DFT results

At the PBE level, LaYO3 (P3m1) (1 + 1 superlattice) shows a maximum zone-centre vibrational frequency of the computational cell of 478.7 1/cm. At the PBE+D3(BJ) level, WMoSeSTe2 (P3m1) (1 + 1 superlattice) shows a maximum zone-centre vibrational frequency of the computational cell of 408.7 1/cm. At the SevenNet-0 (machine-learned potential) level, TlKOSe (Pmm2) shows a maximum zone-centre vibrational frequency of the computational cell of 354.4 1/cm. According to PBEsol, CuPt-ordered Ga2PAs (R3m) has a maximum zone-centre vibrational frequency of the computational cell of 350.8 1/cm.